compound; space group; case; functional; remark; result
(2×1) Si(100) with H on every dimer atom, one each; -; etch step (*Si)2(*SiH)SiH + H2(g) → (*Si)2SiH2 + *SiH2 (H2 breaking the Si-Si dimer bond), periodic surface cell, 1.18 nm² in area; r²SCAN+rVV10; -; "zero-point correction to the activation barrier (from the adsorbed state) 0.00 eV; zero-point correction to the transition-state energy (relative to the separated reactants) 0.05 eV; zero-point correction to the adsorption energy before reaction 0.04 eV; zero-point correction to the reaction energy (from the separated reactants to the product) 0.14 eV"
tungstenite (tungsten(IV) sulfide); P63/mmc, No. 194; point defect Ni_W; r²SCAN+rVV10 with HSE06 band edges; "a lower state may be missing; this method missed its lab check on levels"; "zero phonon line (electron capture at charge 0) 0.89 eV; relaxation energy (electron capture at charge 0) 0.07 eV; emission width at 300 K (electron capture at charge 0) 0.14 eV"
gas-phase reaction VO(NH2)3 → VO(NH2)2 + NH2; -; -; PBE0-D3(BJ); not checked against measurements; "bond dissociation enthalpy at 298 K 291.9 kJ/mol; reaction entropy at 298 K and 1 bar 165 J/(mol K)"
rearranged configuration of a-SiO2 with surface OH after HF adsorption at 4.1 molecules/nm²; -; periodic surface cell, 1.45 nm² in area; r²SCAN+rVV10; "a rebuilt layer, which a real surface needn't reach; from a provisional projection; one patch of a glass that a learned potential made"; "mean F-Si ICOHP (added F bonded to 1 Si) -8.97 eV; mean F-Si bond order ICOBI (added F bonded to 1 Si) 0.66"
low-density a-InGaZnO4 (ρ = 5.24 g/cm³); -; "O atom (bonded to 1 In, 1 Ga and 1 Zn; 3.23 Å from the defect) at an O vacancy (charge 0; the missing O was bonded to 2 In and 2 Zn; nearest metals In at 1.7 Å, Zn at 1.9 Å, In at 2.1 Å, Zn at 2.1 Å and Ga at 3.4 Å)"; HSE06 on r²SCAN geometries; "such values missed their lab check; a learned potential made the glass"; quadrupole coupling C_Q of ¹⁷O 4.74 MHz
pristine Cu(111); -; "reaction RuO4 → RuO4* (between the inhibitors) at a full inhibitor layer of aniline (bound by aniline → C6H6N* + ½ H2; 5.4 per nm²), less one molecule per cell,, 1.48 nm² of surface per supercell"; optB88-vdW//r²SCAN+rVV10; "not checked against measurements; the top may be a constrained point on the way into the layer"; transition-state energy (relative to the separated reactants) 0.39 eV
hexagonal La2O3; P-3m1; interstitial O, charge +1, spin 1/2, about Ci symmetry, nucleus: La with 7 O at 2.36 to 2.73 Å, 4.73 Å from the atom with the most spin, mean of 2 alike; r²SCAN on HSE06 geometries; "this charge is never the stable one; the isotropic part lacks core polarization"; "isotropic ¹³⁹La hyperfine coupling a 1.92 MHz; axial ¹³⁹La hyperfine coupling b (A∥ = a + 2b) 1.72 MHz"
Cu3Au-type TaIr3; -; -; DFT-HSE06; not checked against measurements; product ρλ of resistivity and mean free path (constant mean free path) 15.2 ×10⁻¹⁶ Ω m²
gaseous SiCl(NH2)2⁻; -; singlet, anion of: diamidochlorosilicon; ωB97X-D3(BJ); -; "Hirshfeld charge on the Si atom -0.06 e; Hirshfeld charge on the Cl atom -0.46 e; Hirshfeld charge on each amido ligand -0.24 e"
V_O in TiN(001)/a-ZrO2/TiN(001) with 5.2×10¹⁴ cm⁻² extra O; -; interface 2, a-ZrO2 side, 3.9 Å from the electrode's surface plane, site bonded to 3 Zr, 8.6×10¹³ /cm²; LAK; "one site in one model; the defect moves or rebonds away from this site; includes another atom's leaving its site; includes a wider rearrangement of the stack; not checked against measurements"; "formation energy at the electrode's Fermi level (against O2 molecules) 3.45 eV; scavenging energy to move this site's O into the electrode (negative if favourable) (on an inner site of the electrode's N, which is pushed towards the interface or into it) 3.49 eV; scavenging energy to move this site's O into the electrode (negative if favourable) (in a vacancy of N that the electrode already has) -1.17 eV; energy to move this site's O to the nearer interface (negative if favourable) 1.70 eV"
3-layer MoSe2 with AbA BcB CbC stacking; -; stacking written from the bottom layer up, anion sites capitalized; optB86b-vdW; not checked against measurements; "lattice constant (fixed at the lone layer's) 3.291 Å; interlayer binding energy (per interface) 25.14 meV/Å²; electrostatic potential step (vacuum above minus below) -52.4 mV; out-of-plane 2D polarization (positive upward) -0.464 pC/m"
titanium disilicide; Fddd, No. 70; freestanding 0.64-nm-thick (001)-oriented thin film, a < b < c, 3 atomic layers thick, ordered N adlayer on the top surface at 5.1 atoms/nm²; PBEsol on rescaled r²SCAN geometries; -; density of states at the Fermi level (per atom of the conductor) 0.465 states/(eV atom)
the aqueous conversion of [Co(C3H5NO2S)(H2O)3] (octahedral, quartet, ligand bound by 1 amine N, 1 carboxyl O and 1 thiol S) to [Co(C3H5NO2S)(H2O)4] (octahedral, quartet, ligand bound by 1 amine N and 1 thiol S); -; "balanced by liquid water; ligand, in any protonation state: L-cysteinate"; r²SCAN-D4/SMD//B3LYP-D4 with no outer waters; not checked against measurements; standard Gibbs energy change at 25 °C 14.9 kJ/mol
a 5-atom Ta cluster on Ir(111); -; lowest form found, unreacted with the surface; r²SCAN+rVV10; "this method missed its lab check; rests on an intact structure that is metastable against reacting with the surface"; energy to detach one atom as an isolated adatom -0.12 eV
oxygen vacancy in amorphous indium–gallium–zinc oxide (In:Ga:Zn atomic ratio 1:2:1); -; sample #6, 171 atoms; DFT-HSE06; "a learned potential made the glass; not checked against measurements; the RPA puts such levels lower in energy"; transition level below conduction band (+2/0, between each charge's most stable site) -0.08 eV
gas-phase ion-pair formation e⁻ + BH2(OMe) → BH2⁺ + OCH3⁻ + e⁻; -; -; CCSD(T)//ωB97X-D3(BJ); not checked against measurements; thermochemical threshold energy at 0 K 12.70 eV
gas-phase electron-impact dissociative ionization CI + e⁻ → I⁺ + C + 2e⁻; -; -; B2GP-PLYP-D3(BJ)//ωB97X-D3(BJ); not checked against measurements; thermochemical threshold energy at 0 K 12.85 eV
NbSi2; P6222; Si vacancy; RPBE; the same calculation in r2SCAN missed its lab check on diffusion in compounds; effective formation energy (stoichiometric crystal at 300 °C) 2.21 eV
gaseous Ir(C2H4); -; name: (ethylene)iridium; ωB97X-D3(BJ); -; "Hirshfeld charge on the Ir atom 0.06 e; Hirshfeld charge on the ethylene ligand -0.06 e; Hirshfeld spin population on the Ir atom 1.01; Hirshfeld spin population on the ethylene ligand -0.01"
bare Ru(0001); -; reaction Si(OH)(OtBu)3 → Si(OtBu)3* + OH* (Si(OH)(OtBu)3 = tris(tert-butoxy)(hydroxy)silane), 1.01 nm² cell, gas at 10 Pa; transition-state theory on optB88-vdW//r²SCAN+rVV10; "r2SCAN+rVV10 missed its lab check on sticking probabilities; a lower path may exist; crowded by its periodic images; the product can fall back, so it assumes a further step that takes 1 s; with estimated vibrations"; "log10 of the net rate per site in s⁻¹, ignoring competing reactions (150 °C) -1.6; log10 of the net rate per site in s⁻¹, ignoring competing reactions (250 °C) -1.4; log10 of the net rate per site in s⁻¹, ignoring competing reactions (350 °C) -2.2; log10 of the net rate per site in s⁻¹, ignoring competing reactions (450 °C) -4.0"
YAgSb2; P4/nmm, No. 129; relaxed using the r2SCAN functional; r²SCAN + spin-orbit coupling + Boltzmann transport with a constant relaxation time; "the same calculation in r2SCAN missed its lab check on Hall coefficients for a constant mean free path; a component's sign depends on the scattering that is assumed; may not be converged; so anisotropic that a polycrystal's value can lie far from the mean"; "ordinary weak-field Hall coefficient at 295 K (negative if electron-like) (field along a) -31.9 ×10⁻¹⁰ m³/C; ordinary weak-field Hall coefficient at 295 K (negative if electron-like) (field along c) -2.37 ×10⁻¹⁰ m³/C; ordinary weak-field Hall coefficient at 295 K (negative if electron-like) (averaged over directions) -22.1 ×10⁻¹⁰ m³/C"
transition state of the gas-phase protolysis Ru(C2H5)Cp(CO)2 + N2H4 → Ru(NH2NH)Cp(CO)2 + C2H6; -; singlet reaction channel; ωB97X-D3(BJ); -; "magnitude of the imaginary frequency 1472 cm-1; Ru-H distance (additional bond between the two reactants) 1.94 Å; Ru-H Mayer bond order (additional bond between the two reactants) 0.14; total Hirshfeld charge on the first reactant's atoms -0.17 e"
a-InGaZnO (In:Ga:Zn = 5:1:3); -; "O atom (bonded to 2 In and 1 Ga; to 3 In and 1 Ga without the defect; 3.66 Å from the defect) at interstitial H (charge +1; as a hydroxyl; nearest metals Zn at 2.4 Å, In at 2.7 Å, In at 2.9 Å, In at 2.9 Å and In at 2.9 Å)"; DFT-r2SCAN; "not checked against measurements; a learned potential made the glass; includes a lasting rearrangement of the glass; without the cell's charged background, about 0.2 eV higher per unit of positive charge; with the core hole its sign may differ"; "initial-state O 1s binding-energy shift (relative to its element's mean in the defect-free film) -0.86 eV; initial-state O 1s binding-energy shift (relative to the same atom without the defect) -0.63 eV"
reaction Ru(EtCp)2(g) + SiH3N(CH3)2(g) → RuSi(s) + 2 cyclo[C(CHCH3)CHCHCHCH](g) + CH3NCH2(g) + 3 H2(g); -; -; ωB97M(2) with measured sublimation enthalpies and rev-vdW-DF2's formation energy of the solid; the same calculation in ωB97M-V missed its lab check; reaction enthalpy at 298 K 3.28 eV
amorphous HfO2 on amorphous In2O3; -; "O atom (bonded to 3 In at 2.05 to 2.12 Å; 4.1 Å into the amorphous In2O3 from the interface) in a stack"; r²SCAN ΔSCF on HSE06 geometries; "atoms' shifts narrowly missed their lab check; one small model of the interface"; core-level O 1s binding-energy shift (relative to the mean line inside the amorphous In2O3) -0.80 eV
reaction Rh(Cp)* + O* → Rh* + cyclo[CH(O)CHCHCHCH]* on Rh(211); -; -; rev-vdW-DF2; this method puts whole depositions too far uphill; reaction energy (each species adsorbed separately) 1.03 eV
intrinsic (111) fault in a sphalerite-structure GaAs0.25P0.75 random alloy; -; no solute redistribution; DFT-r2SCAN; this method missed its lab check; fault energy 46.3 mJ/m²
gas-phase dissociation AlCl2(NHMe) → AlCl2 + NHMe; -; -; r²SCAN-D4//ωB97X-D3(BJ); not checked against measurements; bond dissociation energy at 0 K 3.97 eV
sapphire (aluminum(III) oxide); -; point defect P_O, in the q = -1 charge state; DFT-r2SCAN; -; "on-site force constant of P (softest direction) 13.8 eV/Å²; on-site force constant of P (intermediate direction) 34.4 eV/Å²; on-site force constant of P (stiffest direction) 47.2 eV/Å²"
zirconium(IV) carbide; Fm-3m, No. 225; cleavage along the (211) plane, a cut that shares one atomic plane's atoms between the two sides, with C outermost on one side and Zr on the other; r²SCAN+rVV10 on r²SCAN geometries; "not checked against measurements; r2SCAN probably overstates the clean faces' magnetism; this cut was chosen for its relaxed work, and a flat one may break fewer bonds"; "rigid work of separation (both faces together, unrelaxed) 9.51 J/m²; peak traction (in rigid separation, estimated at r2SCAN's peak opening) 54.4 GPa"
(111) intrinsic stacking fault in a random fcc Ag0.25Au0.75 alloy; -; no solute redistribution; RPBE on r²SCAN geometries; the same calculation in r2SCAN missed its lab check; fault energy 28.4 mJ/m²
amorphous Ga2O3; -; "O atom (bonded to 3 Ga; 3.05 Å from the defect) at an O vacancy holding two H (charge +2; as one H on metal and a hydroxyl; the missing O was bonded to 3 Ga; nearest metals Ga at 1.8 Å, Ga at 1.8 Å, Ga at 2.6 Å, Ga at 3.1 Å and Ga at 3.5 Å)"; DFT-r2SCAN; "such values missed their lab check; a learned potential made the glass"; "quadrupole coupling C_Q of ¹⁷O 4.26 MHz; field-gradient asymmetry η 0.61"